Compound	Symmetry	System	Method	Remark	Formation energy from the elements [eV per atom]
Ba2FePbO6	Fm-3m	-	HSE06	not the ground state; doubtful: it includes the strain energy of another functional's geometry	-1.78
AlGaSe3	Pmm2	-	PET-OMAD-S (machine-learned potential)	-	-0.67
TaZr₄W₅	P4/mmm, #123	-	r2SCAN	-	0.23
NbAlN	P4/nmm, #129	-	RPA@r2SCAN	-	-0.58
MnRhCoAl	F4̄3m, #216	-	SevenNet-0 (machine-learned potential)	-	-0.54
Zr2MoAg	P4/mmm	-	r2SCAN	-	-0.09
ordered Li₀.₅Na₀.₅AlSe₂	I4̄2m, #121	-	PBEsol	-	-0.97
ordered TaSe₀.₇₅S₁.₂₅	Cm, #8	58% unlike-species pairs, Cm ordering	LDA	doubtful: it includes the strain energy of another functional's geometry	-1.05
CoAuSn₂	P3̄m1, #164	-	PET-OMat-S (machine-learned potential)	-	-0.14
ordered Ba₀.₂₅Ca₀.₇₅S	Cmmm, #65	-	MACE-MPA-0 (machine-learned potential)	-	-2.08
Pd₅AuSn₄	Immm, #71	-	MACE-MPA-0 (machine-learned potential)	-	-0.42
Co₂B₃	P6₃/mmc, #194	-	LDA	-	-0.23